OH-terminated amorphous InGaZnO₄ (6.9 OH nm⁻²), band of the bend of OH bonded to Ga and Si (the lower in wavenumber of 2 such; one mode per cell) at the reacting site after the step O-SiH2(NHtBu)* + H2O → O-SiH2(OH)* + tBuNH2 (earlier: SiH2(NHtBu)2 binds at O-H and loses NHtBu as tBuNH2), 1.2 nm² cell
functional: r2SCAN+rVV10
remark: not checked against measurements; one small patch, and a learned potential made the glass; the product may have lower forms; less sure, as it couples to atoms that were held
infrared band strength per cell for out-of-plane polarisation: 0.9 km/mol

(0001) surface of β-Si₃N₄ bearing 6.0 NH₂ and 6.0 NH per square nanometer, band of the symmetric Ru-C stretch of C bonded to O and Ru (one mode per cell) at the reacting site after the step Ru(chd)(CO)3 → Ru(chd)(CO)2* + CO (chd = 1,3-cyclohexadiene), 1.5 nm² cell
functional: PBEsol
remark: not checked against measurements; the product may have lower forms; less sure, as it couples to atoms that were held
infrared band strength per cell for out-of-plane polarisation: 0.0 km/mol